DFT results

Task: estimate the PBEsol result for Hf2N6Ti3Zr in Cm.
Answer: D(E) averaged from about 0.4 eV below to about 0.4 eV above EF 0.365 states/eV per atom

Q: What does PBE+D3(BJ) give for Al4As3P4Sb3 in R3m?
A: The D(E) averaged from about 0.4 eV below to about 0.4 eV above EF is 0.137 states/eV per atom.

Task: estimate the PBEsol+D3 result for As3B2In in P-6m2 (under 4 GPa pressure).
Answer: D(E) averaged from about 0.4 eV below to about 0.4 eV above EF 0.288 states/eV per atom

When unstrained MnPt (P4/mmm) is measured, the ordered moment is 4.3 μB (for Mn, neutron diffraction).
Q: What does PBE give for L10 MnPt ((001) in-plane biaxial strain of +2%) (remark: doubtful: the run may have ended in a false, metastable or unconverged electronic or spin state)?
A: The D(E) averaged from about 0.4 eV below to about 0.4 eV above EF is 0.426 states/eV per atom, the largest local magnetic moment (spin contribution) is 4.119 μB, the strain energy is 5.824 meV atom⁻¹ and the mean in-plane stress σ∥ (positive = tensile) is 3.091 GPa.

Q: What does PBE+D3(BJ) give for MoReS8W2 in P3m1 (ε = +2.4% along [11-20], all other strain components zero)?
A: The D(E) averaged from about 0.4 eV below to about 0.4 eV above EF is 0.258 states/eV per atom, the strain energy is 5.236 meV atom⁻¹ and the longitudinal stress in uniaxial tension (+) or compression (−) is 3.887 GPa.

Task: estimate the PW91 result for GaHfHg in P-6m2.
Answer: D(E) averaged from about 0.4 eV below to about 0.4 eV above EF 0.438 states/eV per atom

Task: estimate the LDA result for HfZrAs4 in Pmn21 (+1.5% biaxial strain in the (100) plane).
Answer: D(E) averaged from about 0.4 eV below to about 0.4 eV above EF 0.173 states/eV per atom, strain energy 5.863 meV atom⁻¹ and mean in-plane stress σ∥ (positive = tensile) 3.570 GPa

Task: estimate the PBEsol result for NbMoN2 in P-6 (on the lattice of HfMoN2).
Answer: D(E) averaged from about 0.4 eV below to about 0.4 eV above EF 0.565 states/eV per atom

Task: estimate the PBE result for CoMn in P4/mmm.
Answer: D(E) averaged from about 0.4 eV below to about 0.4 eV above EF 1.223 states/eV per atom and largest local magnetic moment (spin contribution) 1.624 μB

Q: What does r2SCAN+D4 give for Cd5O6Zn in P-6m2 (remark: doubtful)?
A: The D(E) averaged from about 0.4 eV below to about 0.4 eV above EF is 0.026 states/eV per atom.

Task: estimate the PBEsol result for Mo3N7W4 in P-6m2 (+2.4% (11-20) biaxial strain, out-of-plane dimension fixed).
Answer: D(E) averaged from about 0.4 eV below to about 0.4 eV above EF 0.577 states/eV per atom, strain energy 31.67 meV atom⁻¹ and mean in-plane stress σ∥ (positive = tensile) 19.97 GPa

Task: estimate the PBE result for O6ReW in P4/mmm (remark: doubtful).
Answer: D(E) averaged from about 0.4 eV below to about 0.4 eV above EF 0.166 states/eV per atom

Task: estimate the PBE result for CoFe3Li4O8 in R-3m.
Answer: D(E) averaged from about 0.4 eV below to about 0.4 eV above EF 0.550 states/eV per atom, spin polarisation near the Fermi level 1.17 % and largest local magnetic moment (spin contribution) 3.698 μB

Task: estimate the PBE result for Al9MnMoZn in P-6m2.
Answer: D(E) averaged from about 0.4 eV below to about 0.4 eV above EF 0.451 states/eV per atom, spin polarisation near the Fermi level -10.47 % and largest local magnetic moment (spin contribution) 1.577 μB

Q: What does RPBE give for C6Hf2NbTa3 in Cm?
A: The D(E) averaged from about 0.4 eV below to about 0.4 eV above EF is 0.298 states/eV per atom.

Q: What does r²SCAN give for Ta3NbC4 in Pmmm?
A: The D(E) averaged from about 0.4 eV below to about 0.4 eV above EF is 0.302 states/eV per atom.

Task: estimate the r²SCAN result for Ge2Pt in Cmce (in the NiGe2 lattice).
Answer: D(E) averaged from about 0.4 eV below to about 0.4 eV above EF 0.261 states/eV per atom

Task: estimate the r2SCAN+D3(BJ) result for Nb4VSe8 in P63/mmc (at 2 GPa).
Answer: D(E) averaged from about 0.4 eV below to about 0.4 eV above EF 0.342 states/eV per atom, spin polarisation near the Fermi level 15.47 % and largest local magnetic moment (spin contribution) 1.842 μB

Task: estimate the optB86b-vdW result for La7Ni3 in P63mc.
Answer: D(E) averaged from about 0.4 eV below to about 0.4 eV above EF 1.186 states/eV per atom

Q: What does r²SCAN give for EuO2Sr in Pm?
A: The D(E) averaged from about 0.4 eV below to about 0.4 eV above EF is 0.429 states/eV per atom, the spin polarisation near the Fermi level is 81.56 % and the largest local magnetic moment (spin contribution) is 6.667 μB.

Q: What does r²SCAN give for CrO6Pb2Tl2 in I4/mmm?
A: The D(E) averaged from about 0.4 eV below to about 0.4 eV above EF is 0.379 states/eV per atom, the spin polarisation near the Fermi level is 36.17 % and the largest local magnetic moment (spin contribution) is 1.474 μB.

Q: What does PBEsol give for Fe8PtNi3 in P-3m1 (-0.75% uniaxial strain along [0001])?
A: The D(E) averaged from about 0.4 eV below to about 0.4 eV above EF is 1.144 states/eV per atom, the spin polarisation near the Fermi level is -47.10 %, the largest local magnetic moment (spin contribution) is 2.627 μB, the strain energy is 0.737 meV atom⁻¹ and the longitudinal stress in uniaxial tension (+) or compression (−) is -2.244 GPa.

Q: What does r²SCAN give for CGe7Pb2Si6 in P3m1?
A: The D(E) averaged from about 0.4 eV below to about 0.4 eV above EF is 0.162 states/eV per atom.

Q: What does r²SCAN give for N6NbZr5 in P-3m1?
A: The D(E) averaged from about 0.4 eV below to about 0.4 eV above EF is 0.341 states/eV per atom.